Simulation summary

- (11-20) lonsdaleite Ge surface, 8.0 Å film, hydrogen-capped: PBE+rVV10L ionization potential 4.66 eV
- (001) orthorhombic MgAg2 surface (Immm, orthorhombic), 17.7 Å film: PBE+SOC work function 3.86 eV
- K6Au2Si5Ge3 (Pm): optB88-vdW mean electron effective mass 0.71 electron masses
- 15R-ZnS (R3m), (11-20) surface, 3.8 Å film: DFT (PBEsol) ionization potential 6.15 eV [measured: ZnS (phase not stated): ionisation energy 7.6 eV]